1. HfSSi (P4/nmm): r²SCAN formation energy -1.3 eV/atom
2. BaBeC3 (P4/nmm): r2SCAN+rVV10 formation energy 0.0 eV/atom
3. FeO3Ti (P4_2/nmc): r2SCAN+U formation energy -2.5 eV/atom; vs experimental value: FeO3Ti (R-3): formation enthalpy -295.55 kcal/mol (298 K)
4. B2O3 (P3_2): r2SCAN0 formation energy -2.6 eV/atom; vs experimental value: B2O3 (hexagonal, P3121): formation enthalpy -1272.8 kJ/mol (298 K)